DFT results

hybrid DFT (HSE06) run on MgYSc2Cu4 (space group No. 166), neutral scandium vacancy, relative to the pure elements, supercell of 32 atoms (remark: doubtful: it includes the strain energy of another functional's geometry) finished: formation energy = 1.87 eV
r2SCAN+SOC run on Nb6InS8 (space group No. 143), neutral sulfur vacancy (site 2 of 4), relative to the pure elements, supercell of 30 atoms (remark: doubtful: it includes the strain energy of another functional's geometry) finished: formation energy = 3.50 eV
DFT (r2SCAN) run on In2CrMnO6 (space group No. 1), neutral oxygen vacancy (site 1 of 6), relative to the pure elements, supercell of 30 atoms finished: formation energy = 4.47 eV
SOGGA run on MgPt12Ga3 (space group P4/mmm), neutral Ga vacancy (site 1 of 2), 32-atom cell, from the pure elements (remark: doubtful: it includes the strain energy of another functional's geometry) finished: formation energy = 3.33 eV
r2SCAN+D3(BJ)-ATM run on Ta2O5 (tantala) (space group No. 63), neutral tantalum vacancy, oxygen-rich, 42 atoms/cell finished: formation energy = 5.05 eV
hybrid DFT (HSE06) run on CoNi2Cu3Al6 (space group No. 65), neutral nickel-on-copper antisite (next to 8 Al, 3 Cu and 3 Ni), relative to the pure elements, supercell of 24 atoms (remark: doubtful: it includes the strain energy of another functional's geometry) finished: formation energy = -0.99 eV
r2SCAN+rVV10 run on Ca2Zn4InGa3 (space group No. 115), neutral zinc vacancy (site 3 of 3), relative to the pure elements, supercell of 30 atoms finished: formation energy = 0.83 eV
PET-OMAD-S (machine-learned potential) run on ordered Hf0.5Ti0.5Si2 (space group No. 22), neutral titanium-on-hafnium antisite, relative to the pure elements, supercell of 36 atoms finished: formation energy = -0.28 eV